First-principles data

Formula; Symmetry; Case; Method; Remark; Result
ZrHfO₄; Pc, No. 7; substitutional aluminum impurity at the zirconium site neighboring a substitutional carbon impurity at the oxygen site, polar orthorhombic phase, Hf and Zr in alternate (001) planes, charge +3, at a 3-fold site of O, C1 symmetry, local vibrational mode: the 2nd highest of 3, an asymmetric O-C-O stretch; r2SCAN meta-GGA; its lab check passed, but had no case like this; "¹²C→¹³C isotope shift of the harmonic frequency for the defect's C atom -32.8 1/cm; ¹⁶O → ¹⁸O isotope shift of the harmonic frequency for an O atom 1.31 Å from the defect C atom -17.0 1/cm"
zinc-blende InP; -; substitutional carbon impurity at the phosphorus site neighboring a substitutional oxygen impurity at the phosphorus site, charge 0, Cs symmetry, local vibrational mode: the highest of 6, mainly a stretch of In-C; r2SCAN meta-GGA; the structure may be metastable in r2SCAN; ¹²C→¹³C isotope shift of the harmonic frequency for the defect's C atom -21.2 1/cm
cubic Y2O3; Ia-3; Al on Y's site next to interstitial O, charge +2, C1 symmetry, local vibrational mode: the 2nd highest of 3; r2SCAN meta-GGA; its lab check passed, but had no case like this; harmonic ¹⁶O → ¹⁸O isotope shift for the defect O atom -9.4 1/cm
β-Ga₂O₃; C2/m, No. 12; substitutional silicon impurity at the gallium site neighboring a native oxygen interstitial, charge +1, at a 4-fold site of Ga and a 3-fold site of O, Cs symmetry, local vibrational mode: the 5th highest of 5, mainly a stretch of Si-O; r2SCAN meta-GGA; "its lab check passed, but had no case like this; may lie within the host's longitudinal optical band"; "Δω_harm (²⁸Si→³⁰Si at defect Si) -1.2 1/cm; harmonic ¹⁶O → ¹⁸O isotope shift for the defect O atom -13.0 1/cm"
4H-SiC; P6₃mc, No. 186; substitutional chlorine impurity at the carbon site neighboring a substitutional phosphorus impurity at the silicon site, 4H polytype, charge +1, Cs symmetry, local vibrational mode: the 3rd highest of 3, mostly of atoms other than the defect's P, in a phonon gap; r2SCAN meta-GGA; its lab check passed, but had no case like this; isotopic shift Δω in the harmonic approximation (¹³C relative to ¹²C at a site 1.81 Å from the P of the defect) -15.5 1/cm
rhombohedral LaAlO3; R-3c; N on O's site next to interstitial H, charge 0, C1 symmetry, local vibrational mode: the highest of 2, mainly a stretch of N-H; r2SCAN meta-GGA; -; "deuterium isotopic shift Δν in the harmonic approximation (D substituted for the defect H) -969.4 1/cm; H/D wavenumber ratio in the harmonic approximation on deuteration of the defect 1.372; harmonic ¹⁴N → ¹⁵N isotope shift for the defect N atom -7.2 1/cm"
wurtzite AlN; P6₃mc, No. 186; native nitrogen interstitial neighboring a native nitrogen interstitial, charge +1, C1 symmetry, local vibrational mode: the 3rd highest of 3, shared by the defect's N and N; r2SCAN meta-GGA; -; "change in harmonic vibrational wavenumber upon ¹⁵N labeling of both ¹⁴N atoms in the defect -22.9 1/cm; harmonic mode shift Δν on ¹⁵N labelling of one ¹⁴N site 1.40 Å away from the defect N -12.5 1/cm"
wurtzite GaN; P63mc; B on Ga's site next to interstitial N, charge -1, Cs symmetry, local vibrational mode: the 8th highest of 10, in a phonon gap; r2SCAN meta-GGA; its lab check passed, but had no case like this; ¹¹B→¹⁰B isotope shift of the harmonic frequency for the defect's B atom 10.8 1/cm
Ge-I; -; tin substitutional neighboring a lithium interstitial, at the measured lattice, charge +1, C2v symmetry, local vibrational mode: the 2nd highest of 3; r2SCAN meta-GGA; -; harmonic isotope shift for ⁷Li → ⁶Li substitution at the defect Li site 24.6 1/cm
zinc-blende SiGe; -; substitutional phosphorus impurity at the germanium site neighboring an oxygen interstitial, an ordered alloy, charge +1, Cs symmetry, local vibrational mode: the 3rd highest of 7, mainly a stretch of Si-P; r2SCAN meta-GGA; -; change in harmonic wavenumber when one silicon-28 atom 2.29 Å from the defect's phosphorus is replaced by silicon-30 -4.6 1/cm
2H-WSe₂; P6₃/mmc, No. 194; substitutional nitrogen impurity at the selenium site neighboring a substitutional tantalum impurity at the tungsten site, 2H polytype, at the measured lattice, charge 0, Cs symmetry, local vibrational mode: the highest of 4; r2SCAN meta-GGA; -; harmonic ¹⁴N → ¹⁵N isotope shift for the defect N atom -20.1 1/cm
alpha-quartz GeO₂; P3₁21, No. 152; germanium vacancy neighboring a hydrogen interstitial, charge -3, C1 symmetry, local vibrational mode: the 2nd highest of 3, a bend or wag of H across its bond to O; r2SCAN meta-GGA; -; ¹⁶O → ¹⁸O isotope shift of the harmonic frequency for an O atom 1.05 Å from the defect H atom -1.9 1/cm